We ran r2SCAN+rVV10 on Na2SrTeI2 [P4/nmm] and found that its E_f is -1.65 eV/atom. We ran r2SCAN meta-GGA on Sb1 Ta1 W4 [I4/mmm, #139] and found that its E_f is 0.03 eV/atom. When PbIF [P4/nmm] is calculated with r2SCAN+rVV10, the E_f is -1.69 eV/atom. When Zn7GeF16 [C2] is calculated with r2SCAN meta-GGA, the E_f is -2.50 eV/atom. We ran r2SCAN meta-GGA on half-Heusler LiMgAs and found that its E_f is -0.89 eV/atom. When Cl4 S1 Sc4 Se3 [P2/c, #13] is calculated with r2SCAN+D4, the E_f is -2.23 eV/atom. We ran r2SCAN meta-GGA on In1 Rh2 Y1 [Fm-3m, #225] and found that its E_f is -0.81 eV/atom. When Na23LiGe2Si9O32(O2)2 [P1] is calculated with HSE06 hybrid DFT, the E_f is -2.18 eV/atom. When Ag1 O1 [I4_1/a, #88] is calculated with r2SCAN meta-GGA, the E_f is -0.15 eV/atom. As measured, Ag2O2 (P21/c) has a formation enthalpy of -24.3 kJ/mol (single crystal, 298 K). When Bi1 Li1 O3 [Pccn, #56] is calculated with r2SCAN meta-GGA, the E_f is -1.34 eV/atom. We ran r2SCAN+U on Co7 F16 Yb1 [C2, #5] and found that its E_f is -2.53 eV/atom. We ran r2SCAN meta-GGA on Ac2 Ga1 N3 [C2/c, #15] and found that its E_f is -1.15 eV/atom.